{"compound": "4-layer WS2 with AbA BcB CaC AbA stacking", "system": "registry given bottom first, anions in caps, symmetric dual-gate FET doping, electronic T = 300 K, frozen ions", "method": "r²SCAN+rVV10", "remark": "not checked against measurements", "share of the carriers on layer 3 from the bottom with 1×10¹³ electrons per cm²": 0.21, "share of the carriers on layer 4 from the bottom with 1×10¹³ electrons per cm²": 0.10, "share of the carriers on layer 1 from the bottom with 3×10¹³ electrons per cm²": 0.39, "share of the carriers on layer 2 from the bottom with 3×10¹³ electrons per cm²": 0.20, "share of the carriers on layer 3 from the bottom with 3×10¹³ electrons per cm²": 0.17, "share of the carriers on layer 4 from the bottom with 3×10¹³ electrons per cm²": 0.25}
{"compound": "4-layer MoSe2 with AbA BcB CaC AbA stacking", "system": "registry given bottom first, anions in caps, symmetric dual-gate FET doping, electronic T = 300 K, frozen ions", "method": "LDA", "remark": "not checked against measurements", "share of the carriers on layer 3 from the bottom with 1×10¹³ electrons per cm²": 0.23, "share of the carriers on layer 4 from the bottom with 1×10¹³ electrons per cm²": 0.07, "share of the carriers on layer 1 from the bottom with 3×10¹³ electrons per cm²": 0.31, "share of the carriers on layer 2 from the bottom with 3×10¹³ electrons per cm²": 0.34, "share of the carriers on layer 3 from the bottom with 3×10¹³ electrons per cm²": 0.24, "share of the carriers on layer 4 from the bottom with 3×10¹³ electrons per cm²": 0.11}
{"compound": "4-layer stack of InSe in AbbA BccB AbbA BccB stacking", "system": "registry given bottom first, anions in caps, symmetric dual-gate FET doping, electronic T = 300 K, frozen ions", "method": "rev-vdW-DF2", "remark": "not checked against measurements", "share of the carriers on layer 3 from the bottom with 1×10¹³ electrons per cm²": 0.26, "share of the carriers on layer 4 from the bottom with 1×10¹³ electrons per cm²": 0.23, "share of the carriers on layer 1 from the bottom with 3×10¹³ electrons per cm²": 0.25, "share of the carriers on layer 2 from the bottom with 3×10¹³ electrons per cm²": 0.25, "share of the carriers on layer 3 from the bottom with 3×10¹³ electrons per cm²": 0.24, "share of the carriers on layer 4 from the bottom with 3×10¹³ electrons per cm²": 0.26}